First-principles data

We ran hybrid DFT (HSE06) on Cs2RbRuCl6 (Fm-3m) and found that its computed energy band gap is 2.1 eV. We ran r2SCAN+rVV10 on H5IO6 (P21/c) and found that its computed energy band gap is 3.4 eV. We ran hybrid DFT (HSE06) on CaAg2US4 (Cm, No. 8) and found that its computed energy band gap is 1.7 eV. We ran hybrid DFT (HSE06) on NpZn3As3 (R-3, No. 148) and found that its computed energy band gap is 0.5 eV. We ran DFT (r2SCAN) on Na2CuAlP2 (Ibam, No. 72) and found that its computed energy band gap is 1.6 eV. We ran hybrid DFT (HSE06) on Rb2LiSnAs2 (Ibam) and found that its computed energy band gap is 0.0 eV. When RbUO3F (P21/m) is calculated with DFT (r2SCAN), the computed energy band gap is 2.3 eV. We ran hybrid DFT (HSE06) on Ac3CuGa2O9 (P-3m1, No. 164) and found that its computed energy band gap is 2.0 eV. We ran DFT (r2SCAN) on V2WCr (Fm-3m) and found that its computed energy band gap is 0.0 eV. We ran hybrid DFT (HSE06) on TlGeVTe3 (P2_1/m, No. 11) and found that its computed energy band gap is 0.2 eV. When Rb4ThMo4O16 (C2/c, No. 15) is calculated with DFT (r2SCAN), the computed energy band gap is 4.1 eV. We ran hybrid DFT (HSE06) on BaPtPbH2 (P6_3/mmc, No. 194) and found that its computed energy band gap is 0.0 eV. We ran hybrid DFT (HSE06) on Sc(SO4)Cl (P4/nmm, No. 129) and found that its computed energy band gap is 5.8 eV. We ran hybrid DFT (HSE06) on Rb2OsO3 (P6_3/m, No. 176) and found that its computed energy band gap is 3.2 eV. We ran hybrid DFT (HSE06) on Ga2SbSe4 (P4/nnc, No. 126) and found that its computed energy band gap is 2.5 eV. We ran hybrid DFT (HSE06) on Bi2S2BrCl (Pmm2) and found that its computed energy band gap is 2.1 eV. When K2OsF6 (P-3m1, No. 164) is calculated with hybrid DFT (HSE06), the computed energy band gap is 2.3 eV. We ran DFT (r2SCAN) on Zr3Mn4Si4 (Immm, No. 71) and found that its computed energy band gap is 0.0 eV. When HgBeTe2 (Cm) is calculated with GW (G₀W₀@r2SCAN), the computed energy band gap is 1.7 eV. When BaSrGe2 (Pmc2_1, No. 26) is calculated with DFT (r2SCAN), the computed energy band gap is 0.0 eV. When Li4MgN3H3 (Imm2) is calculated with hybrid DFT (HSE06), the computed energy band gap is 4.1 eV. When NaSbH2Cl8 (C2/m) is calculated with hybrid DFT (HSE06), the computed energy band gap is 3.4 eV. When Sr4CaYCu4Ga2O14 (C2) is calculated with hybrid DFT (HSE06), the computed energy band gap is 0.0 eV. When C7H5N3OS (P21/c) is calculated with hybrid DFT (HSE06), the computed energy band gap is 3.4 eV.